Calculated properties

We ran PBEsol on r2SCAN geometries on W_i in amorphous Ru₈₀P₂₀ (largest-void insertion with ionic relaxation, mean of the per-site values) (remark: not checked against measurements; a learned potential made the glass) and found that its solution energy with bulk tungsten as the reference state is 0.52 eV.